Computed values

When a phosphorus dopant on a sulfur site (P_S) in Ag3SF2 [#12] (1-in-5 replacement) is calculated with r2SCAN-L, the mean density of states in a window of roughly ±0.4 eV centred on E_F is 0.243 states/eV per atom.